Simulation summary

Crystal  System  Functional  Intrinsic atomic orbital (IAO) charge on the Al center [e]  Partial charge on the leaving antimony from intrinsic atomic orbital analysis [e]
third transition state (TS3) in the mechanism by which HF breaks the Al–Sb bond of Al(OH)2(H2O)-SbH2 (a cluster representing AlSb) in water  3 further explicit waters, etchant at 1 mol/L, a path on which the metal first binds the new group; at this point: H transfer  ωB97M-V/SMD//B3LYP-D4  1.63  -0.22